Relaxed structures from a DFT study of the ligand transfer Cl* + Hhfac → hfac* + HCl, which hands hfac to the added Co atom (originally bonded to 4 Cl) on CoCl2(10-14) with one added CoCl2 unit

They can include metastable forms and reference structures, such as a clean host or a free molecule. Learned potentials proposed many of the starting structures, and made any amorphous part.

A slab (C5Cl50Co25F6H2O2, net moment 75 μB), relaxed in r2SCAN+rVV10 with the first 18 atoms held:
90
Lattice="12.6963 0 0 4.9352 11.6979 0 0 0 30" pbc="T T F"
Cl 12.586 0.162 6.004
Cl 2.826 2.115 6
Cl 5.766 4.064 6.002
Cl 8.706 6.013 6.003
Cl 11.646 7.96 6.004
Cl 14.584 9.909 6.005
Cl 7.898 0.851 6.411
Cl 10.836 2.801 6.411
Cl 13.774 4.753 6.413
Cl 4.016 6.702 6.414
Cl 6.955 8.65 6.414
Cl 9.894 10.598 6.411
Co 10.335 0.365 6.519
Co 13.272 2.317 6.518
Co 3.514 4.268 6.518
Co 6.454 6.216 6.52
Co 9.395 8.165 6.52
Co 12.332 10.114 6.519
Co 7.792 1.008 8.819
Co 10.731 2.955 8.821
Co 13.672 4.92 8.828
Co 3.911 6.865 8.844
Co 6.839 8.81 8.826
Co 9.787 10.761 8.812
Cl 10.196 0.572 8.857
Cl 5.408 1.417 8.863
Cl 13.136 2.534 8.854
Cl 8.348 3.358 8.871
Cl 3.375 4.485 8.858
Cl 11.289 5.31 8.867
Cl 6.309 6.426 8.858
Cl 14.234 7.275 8.905
Cl 9.248 8.376 8.852
Cl 4.459 9.206 8.914
Cl 12.196 10.324 8.855
Cl 7.402 11.158 8.864
Cl 9.728 10.855 11.244
Cl 7.721 1.104 11.257
Co 5.338 1.514 11.304
Cl 2.944 1.945 11.293
Cl 10.669 3.05 11.263
Co 8.283 3.441 11.319
Cl 5.88 3.891 11.325
Cl 13.602 5.011 11.278
Co 11.218 5.392 11.304
Cl 8.809 5.82 11.275
Cl 3.849 6.952 11.313
Cl 11.75 7.774 11.272
Cl 6.795 8.896 11.273
Co 7.352 11.254 11.304
Cl 4.968 11.685 11.296
Co 14.163 7.373 11.354
Co 4.417 9.306 11.382
Cl 14.739 9.725 11.461
Co 12.557 0.209 13.627
Co 2.825 2.137 13.639
Co 8.661 6.005 13.607
Co 11.59 7.953 13.603
Cl 5.245 1.63 13.72
Cl 8.188 3.586 13.734
Co 5.768 4.054 13.68
Cl 11.076 5.546 13.729
Cl 7.286 11.399 13.712
Cl 13.962 7.5 13.777
Cl 4.394 9.49 13.824
Cl 12.167 10.266 13.817
Co 14.664 9.883 13.937
Cl 10.305 0.476 13.973
Cl 9.317 8.231 13.967
Cl 13.282 2.341 14.164
Cl 3.523 4.279 14.192
Cl 6.45 6.224 14.212
Co 12.398 10.859 16.06
F 11.606 7.741 16.204
Cl 14.366 9.815 16.316
F 5.896 11.695 16.567
Cl 7.238 1.217 16.673
O 10.654 10.203 16.725
H 9.493 11.59 16.808
O 3.588 0.037 16.926
F 9.736 6.836 16.862
C 9.897 9.225 16.915
C 10.569 7.852 17.067
C 8.506 9.349 17.091
F 5.776 9.608 17.139
C 7.922 10.588 17.08
H 7.892 8.472 17.216
C 6.429 10.75 17.346
F 11.07 7.749 18.301
F 6.249 11.117 18.622

A slab (C5Cl50Co25F6H2O2, net moment 75 μB), relaxed in r2SCAN+rVV10 with the first 18 atoms held:
90
Lattice="12.6963 0 0 4.9352 11.6979 0 0 0 30" pbc="T T F"
Cl 12.586 0.162 6.004
Cl 2.826 2.115 6
Cl 5.766 4.064 6.002
Cl 8.706 6.013 6.003
Cl 11.646 7.96 6.004
Cl 14.584 9.909 6.005
Cl 7.898 0.851 6.411
Cl 10.836 2.801 6.411
Cl 13.774 4.753 6.413
Cl 4.016 6.702 6.414
Cl 6.955 8.65 6.414
Cl 9.894 10.598 6.411
Co 10.335 0.365 6.519
Co 13.272 2.317 6.518
Co 3.514 4.268 6.518
Co 6.454 6.216 6.52
Co 9.395 8.165 6.52
Co 12.332 10.114 6.519
Co 7.794 1.01 8.815
Co 10.732 2.954 8.819
Co 13.669 4.908 8.82
Co 3.913 6.863 8.837
Co 6.845 8.817 8.834
Co 9.782 10.766 8.818
Cl 10.199 0.57 8.859
Cl 5.411 1.417 8.859
Cl 13.134 2.522 8.855
Cl 8.35 3.366 8.862
Cl 3.376 4.48 8.853
Cl 11.288 5.31 8.874
Cl 6.314 6.433 8.857
Cl 14.228 7.262 8.889
Cl 9.25 8.382 8.854
Cl 4.463 9.214 8.919
Cl 12.193 10.324 8.855
Cl 7.391 11.165 8.886
Cl 7.728 1.115 11.246
Co 5.355 1.519 11.304
Cl 2.97 1.961 11.275
Cl 10.666 3.051 11.256
Co 8.287 3.467 11.301
Cl 5.895 3.906 11.308
Cl 13.602 4.988 11.265
Co 11.22 5.386 11.318
Cl 8.825 5.849 11.306
Cl 3.852 6.927 11.289
Co 14.156 7.327 11.326
Cl 11.743 7.767 11.318
Cl 6.806 8.907 11.285
Cl 9.728 10.861 11.251
Co 7.341 11.279 11.331
Co 4.418 9.297 11.371
Cl 14.713 9.659 11.433
Cl 4.949 11.666 11.46
Co 2.816 2.161 13.613
Co 8.683 6.019 13.649
Cl 5.282 1.662 13.718
Cl 8.215 3.595 13.716
Co 5.767 4.066 13.66
Cl 11.107 5.515 13.747
Co 11.597 7.935 13.655
Cl 7.35 11.448 13.735
Cl 10.172 0.406 13.778
Cl 13.971 7.397 13.779
Cl 4.382 9.387 13.798
Co 12.654 0.121 13.916
Co 14.72 9.661 13.876
Cl 12.208 10.251 13.886
Cl 13.246 2.421 13.971
Cl 3.521 4.286 14.193
Cl 6.452 6.218 14.196
Cl 9.39 8.168 14.218
Co 13.491 11.556 15.384
O 0.106 0.09 15.912
Cl 14.597 9.805 16.252
O 10.695 1.755 16.543
F 2.952 1.124 16.603
Cl 7.76 1.496 16.589
H 9.736 2.011 16.666
C 0.645 0.717 16.831
F 7.281 10.751 16.863
C 2.08 0.297 17.226
C 11.532 2.27 17.394
F 10.565 4.403 17.414
C 12.808 1.817 17.552
C 10.997 3.427 18.228
H 13.43 2.296 18.292
F 2.289 0.415 18.544
F 9.953 3.014 18.96
F 11.915 3.935 19.046

A slab (C5Cl50Co25F6H2O2, net moment 75 μB), relaxed in r2SCAN+rVV10 with the first 18 atoms held:
90
Lattice="12.6963 0 0 4.9352 11.6979 0 0 0 30" pbc="T T F"
Cl 12.586 0.162 6.004
Cl 2.826 2.115 6
Cl 5.766 4.064 6.002
Cl 8.706 6.013 6.003
Cl 11.646 7.96 6.004
Cl 14.584 9.909 6.005
Cl 7.898 0.851 6.411
Cl 10.836 2.801 6.411
Cl 13.774 4.753 6.413
Cl 4.016 6.702 6.414
Cl 6.955 8.65 6.414
Cl 9.894 10.598 6.411
Co 10.335 0.365 6.519
Co 13.272 2.317 6.518
Co 3.514 4.268 6.518
Co 6.454 6.216 6.52
Co 9.395 8.165 6.52
Co 12.332 10.114 6.519
Co 7.793 1.004 8.826
Co 10.732 2.949 8.821
Co 13.669 4.918 8.819
Co 3.912 6.869 8.836
Co 6.84 8.818 8.827
Co 9.788 10.761 8.822
Cl 10.195 0.567 8.858
Cl 5.412 1.411 8.875
Cl 13.136 2.53 8.853
Cl 8.351 3.35 8.875
Cl 3.374 4.487 8.855
Cl 11.283 5.304 8.859
Cl 6.311 6.433 8.857
Cl 14.229 7.279 8.88
Cl 9.248 8.38 8.854
Cl 4.457 9.215 8.907
Cl 12.195 10.322 8.858
Cl 7.408 11.163 8.878
Cl 7.725 1.098 11.275
Co 5.346 1.515 11.324
Cl 2.95 1.947 11.292
Cl 10.671 3.044 11.266
Co 8.288 3.439 11.325
Cl 5.891 3.89 11.288
Cl 13.599 5.009 11.256
Co 11.216 5.389 11.294
Cl 8.815 5.817 11.282
Cl 3.843 6.958 11.289
Co 14.156 7.378 11.312
Cl 11.742 7.771 11.256
Cl 6.795 8.907 11.273
Cl 9.73 10.861 11.27
Co 7.352 11.26 11.329
Cl 4.96 11.694 11.298
Co 4.411 9.314 11.37
Cl 14.72 9.73 11.48
Co 12.561 0.212 13.63
Co 2.798 2.164 13.631
Co 5.721 4.097 13.623
Co 8.638 6.023 13.618
Co 11.571 7.931 13.58
Cl 5.239 1.683 13.747
Cl 8.172 3.609 13.743
Cl 11.092 5.528 13.729
Cl 13.974 7.446 13.724
Cl 7.258 11.446 13.742
Cl 4.414 9.473 13.791
Cl 10.312 0.43 14.049
Cl 9.324 8.211 13.987
Co 14.691 9.842 13.966
Cl 12.176 10.17 14.025
Cl 13.24 2.377 14.149
Cl 3.466 4.335 14.08
Cl 6.403 6.246 14.146
Cl 14.576 9.563 16.334
Co 12.306 9.661 16.298
H 13.786 6.896 16.401
O 12.01 7.678 16.412
F 9.122 6.143 16.542
O 14.178 6.047 16.702
F 2.145 3.503 16.899
C 11.366 6.745 16.953
C 13.26 5.24 17.146
F 9.499 8.199 17.149
C 11.918 5.489 17.264
C 9.884 6.95 17.318
Cl 11.224 10.944 17.602
C 13.856 3.938 17.676
H 11.282 4.718 17.674
F 12.925 2.988 17.771
F 9.67 6.593 18.59
F 14.355 4.164 18.901

A slab (C5Cl49Co25F6HO2, net moment 75 μB), relaxed in r2SCAN+rVV10 with the first 18 atoms held:
88
Lattice="12.6963 0 0 4.9352 11.6979 0 0 0 30" pbc="T T F"
Cl 12.586 0.162 6.004
Cl 2.826 2.115 6
Cl 5.766 4.064 6.002
Cl 8.706 6.013 6.003
Cl 11.646 7.96 6.004
Cl 14.584 9.909 6.005
Cl 7.898 0.851 6.411
Cl 10.836 2.801 6.411
Cl 13.774 4.753 6.413
Cl 4.016 6.702 6.414
Cl 6.955 8.65 6.414
Cl 9.894 10.598 6.411
Co 10.335 0.365 6.519
Co 13.272 2.317 6.518
Co 3.514 4.268 6.518
Co 6.454 6.216 6.52
Co 9.395 8.165 6.52
Co 12.332 10.114 6.519
Co 7.796 1.009 8.818
Co 10.731 2.958 8.818
Co 13.668 4.917 8.825
Co 3.907 6.866 8.841
Co 6.839 8.813 8.828
Co 9.793 10.756 8.818
Cl 10.198 0.571 8.857
Cl 5.417 1.41 8.866
Cl 13.135 2.528 8.854
Cl 8.349 3.362 8.866
Cl 3.375 4.485 8.856
Cl 11.287 5.307 8.872
Cl 6.307 6.433 8.858
Cl 14.23 7.268 8.905
Cl 9.246 8.377 8.854
Cl 4.452 9.215 8.905
Cl 12.199 10.323 8.855
Cl 7.405 11.162 8.863
Cl 7.735 1.11 11.26
Co 5.362 1.506 11.314
Cl 2.977 1.95 11.275
Cl 10.659 3.051 11.259
Co 8.279 3.462 11.312
Cl 5.887 3.895 11.295
Cl 13.605 4.994 11.271
Co 11.218 5.39 11.322
Cl 8.811 5.834 11.301
Cl 3.848 6.958 11.305
Cl 11.742 7.756 11.277
Cl 6.784 8.912 11.274
Cl 9.734 10.852 11.255
Co 7.358 11.266 11.293
Cl 4.963 11.69 11.319
Co 14.152 7.342 11.364
Co 4.392 9.319 11.354
Cl 14.693 9.699 11.451
Co 2.846 2.168 13.617
Co 5.757 4.107 13.633
Co 8.685 6.039 13.645
Co 11.594 8.003 13.602
Co 12.695 0.181 13.688
Cl 5.266 1.673 13.732
Cl 8.183 3.602 13.742
Cl 11.095 5.537 13.736
Cl 7.311 11.43 13.709
Cl 10.279 0.557 13.827
Cl 13.984 7.429 13.796
Cl 4.342 9.52 13.787
Cl 13.25 2.426 13.934
Co 14.558 9.803 13.907
Cl 12.236 10.183 13.936
Cl 3.511 4.318 14.153
Cl 6.438 6.253 14.163
Cl 9.36 8.189 14.169
Co 10.699 0.203 16.032
O 12.633 0.233 16.181
F 2.731 1.694 16.28
Cl 14.672 9.931 16.317
C 0.519 1.081 16.935
F 7.324 11.325 16.858
O 10.356 1.787 17.03
C 2.035 0.876 17.113
F 10.319 4.582 17.196
C 11.285 2.47 17.544
C 12.648 2.164 17.591
H 13.299 2.819 18.148
C 10.791 3.785 18.164
F 2.414 1.185 18.357
F 11.762 4.443 18.808
F 9.802 3.549 19.03
